First-principles data

ordered LaScHf₀.₅Zr₀.₅Pt₂ [C222] by PBEsol → D(E) averaged from about 0.2 eV below to about 0.2 eV above EF 0.791 states/eV per atom
CsCaI3 [Cmcm], on the lattice of CsPbI3 by GW (G₀W₀@r2SCAN) → calculated band gap 6.12 eV